Simulation summary

Calculations on AgCd2AlO4 (space group P2/m, no. 10) with PBEsol yield a mean distance from the Al site to its 2 nearest neighbours of 1.910 Å.
With PBE, we obtain for Sc4Ga3AlN8 (space group Pm, no. 6) a mean distance from the Al site to its 2 nearest neighbours of 1.915 Å.